formula  symmetry  system  functional  surface energy [J/m2]
Al2 Cu1  P2/m  (001) surface, 19.6 Å slab  PBEsol  1.09